{"formula": "rhombohedral KErS2(0001)/hexagonal ZnS(0001)A [4H polytype] heterojunction", "xc": "r2SCAN+rVV10 with HSE06 band edges", "remark": "4f levels left out", "valence band discontinuity ΔEv (positive if higher in KErS2) [eV]": 2.94, "conduction band discontinuity ΔEc (positive if higher in KErS2) [eV]": 2.70}
{"formula": "rhombohedral InSe(0001)/tetragonal Pr2O2Te(101) heterojunction", "xc": "r2SCAN+rVV10 with HSE06 band edges", "remark": "4f levels left out", "valence band discontinuity ΔEv (positive if higher in InSe) [eV]": -1.63, "conduction band discontinuity ΔEc (positive if higher in InSe) [eV]": -2.76}
{"formula": "cubic Cu3TaS4(100)/cubic MgAl2O4(100) heterojunction, fit 2", "xc": "r2SCAN+rVV10 with HSE06 band edges", "valence band discontinuity ΔEv (positive if higher in Cu3TaS4) [eV]": 3.60, "conduction band discontinuity ΔEc (positive if higher in Cu3TaS4) [eV]": -0.821}
{"formula": "P4/nmm SnO(001) on Fm-3m Ar(100)", "xc": "r2SCAN+rVV10 with HSE06 band edges", "valence band discontinuity ΔEv (positive if higher in SnO) [eV]": 6.64, "conduction band discontinuity ΔEc (positive if higher in SnO) [eV]": -3.53}
{"formula": "tetragonal ZnF2(100)/orthorhombic Ta3N5(001) heterojunction", "xc": "r2SCAN+rVV10 with HSE06 band edges", "valence band discontinuity ΔEv (positive if higher in ZnF2) [eV]": -3.53, "conduction band discontinuity ΔEc (positive if higher in ZnF2) [eV]": 0.389}
{"formula": "P-3m1 HfS2(0001) on Immm Sr2PdO3(001)", "xc": "r2SCAN+rVV10 with HSE06 band edges", "valence band discontinuity ΔEv (positive if higher in HfS2) [eV]": -0.216, "conduction band discontinuity ΔEc (positive if higher in HfS2) [eV]": -0.400}
{"formula": "cubic Ba2MgWO6(100)/cubic Si(100) heterojunction", "xc": "r2SCAN+rVV10 with HSE06 band edges", "valence band discontinuity ΔEv (positive if higher in Ba2MgWO6) [eV]": -3.04, "conduction band discontinuity ΔEc (positive if higher in Ba2MgWO6) [eV]": 0.137}
{"formula": "4H SiC(11-20)/cubic KBr(100) heterojunction", "xc": "r2SCAN+rVV10 with HSE06 band edges", "valence band discontinuity ΔEv (positive if higher in SiC) [eV]": 1.56, "conduction band discontinuity ΔEc (positive if higher in SiC) [eV]": -0.810}
{"formula": "Ibam Ba2ZnAs2(110) on R-3m Ba2PCl(0001)", "xc": "r2SCAN+rVV10 with HSE06 band edges", "valence band discontinuity ΔEv (positive if higher in Ba2ZnAs2) [eV]": 1.04, "conduction band discontinuity ΔEc (positive if higher in Ba2ZnAs2) [eV]": 0.340}
{"formula": "hexagonal MoTe2(0001)/orthorhombic K2S3(110) heterojunction", "xc": "r2SCAN+rVV10 with HSE06 band edges", "valence band discontinuity ΔEv (positive if higher in MoTe2) [eV]": -0.233, "conduction band discontinuity ΔEc (positive if higher in MoTe2) [eV]": -1.39}
{"formula": "P-3m1 CaZn2P2(0001) on Fd-3m Si(110), fit 4", "xc": "r2SCAN+rVV10 with HSE06 band edges", "valence band discontinuity ΔEv (positive if higher in CaZn2P2) [eV]": 0.0472, "conduction band discontinuity ΔEc (positive if higher in CaZn2P2) [eV]": 0.428}
{"formula": "R-3m NaScO2(10-14) on Pna21 ZnCl2(010)", "xc": "r2SCAN+rVV10 with HSE06 band edges", "valence band discontinuity ΔEv (positive if higher in NaScO2) [eV]": 0.916, "conduction band discontinuity ΔEc (positive if higher in NaScO2) [eV]": 1.14}
{"formula": "tetragonal XeF2(101)/cubic InP(110) heterojunction", "xc": "r2SCAN+rVV10 with HSE06 band edges", "valence band discontinuity ΔEv (positive if higher in XeF2) [eV]": -1.92, "conduction band discontinuity ΔEc (positive if higher in XeF2) [eV]": 0.573}
{"formula": "orthorhombic YCrO3(110)/hexagonal ZnO(10-10) heterojunction", "xc": "r2SCAN+rVV10 with HSE06 band edges", "valence band discontinuity ΔEv (positive if higher in YCrO3) [eV]": 0.129, "conduction band discontinuity ΔEc (positive if higher in YCrO3) [eV]": 2.04}
{"formula": "hexagonal GaN(10-10)/monoclinic BiVO4(11-1) heterojunction", "xc": "r2SCAN+rVV10 with HSE06 band edges", "valence band discontinuity ΔEv (positive if higher in GaN) [eV]": 0.539, "conduction band discontinuity ΔEc (positive if higher in GaN) [eV]": 0.600}
{"formula": "Pnma GaO2H(100) on R-3m RbNdSe2(10-14)", "xc": "r2SCAN+rVV10 with HSE06 band edges", "remark": "4f levels left out", "valence band discontinuity ΔEv (positive if higher in GaO2H) [eV]": -3.31, "conduction band discontinuity ΔEc (positive if higher in GaO2H) [eV]": -0.292}
{"formula": "orthorhombic CaNb2O6(010)/cubic GaP(110) heterojunction", "xc": "r2SCAN+rVV10 with HSE06 band edges", "valence band discontinuity ΔEv (positive if higher in CaNb2O6) [eV]": -3.72, "conduction band discontinuity ΔEc (positive if higher in CaNb2O6) [eV]": -0.648}
{"formula": "I-42d AgAlS2(101) on P-4m2 InGaP2(100) [zincblende (110)]", "xc": "r2SCAN+rVV10 with HSE06 band edges", "valence band discontinuity ΔEv (positive if higher in AgAlS2) [eV]": -0.950, "conduction band discontinuity ΔEc (positive if higher in AgAlS2) [eV]": 0.461}
{"formula": "I4/mmm KAgO(110) on Cmcm Ta3N5(001)", "xc": "r2SCAN+rVV10 with HSE06 band edges", "valence band discontinuity ΔEv (positive if higher in KAgO) [eV]": -2.01, "conduction band discontinuity ΔEc (positive if higher in KAgO) [eV]": -1.28}
{"formula": "cubic SrO(100)/tetragonal Cu2ZnSnS4(001) heterojunction, fit 2", "xc": "r2SCAN+rVV10 with HSE06 band edges", "valence band discontinuity ΔEv (positive if higher in SrO) [eV]": -1.86, "conduction band discontinuity ΔEc (positive if higher in SrO) [eV]": 1.59}
{"formula": "P-3m1 ZrSe2(0001) on R-3 CrGeTe3(0001)", "xc": "r2SCAN+rVV10 with HSE06 band edges", "valence band discontinuity ΔEv (positive if higher in ZrSe2) [eV]": -0.892}
{"formula": "orthorhombic Rb2ZnCl4(001)/orthorhombic Cu2ZnSiS4(010) heterojunction", "xc": "r2SCAN+rVV10 with HSE06 band edges", "valence band discontinuity ΔEv (positive if higher in Rb2ZnCl4) [eV]": -2.31, "conduction band discontinuity ΔEc (positive if higher in Rb2ZnCl4) [eV]": 0.949}
{"formula": "hexagonal SrAgP(0001)/rhombohedral InGaZnO4(11-20) heterojunction", "xc": "r2SCAN+rVV10 with HSE06 band edges", "valence band discontinuity ΔEv (positive if higher in SrAgP) [eV]": 2.81, "conduction band discontinuity ΔEc (positive if higher in SrAgP) [eV]": 0.763}
{"formula": "orthorhombic ScAlN2(100) [wurtzite (11-20)]/trigonal SrMg2Bi2(10-11) heterojunction", "xc": "r2SCAN+rVV10 with HSE06 band edges", "valence band discontinuity ΔEv (positive if higher in ScAlN2) [eV]": -1.44, "conduction band discontinuity ΔEc (positive if higher in ScAlN2) [eV]": 2.21}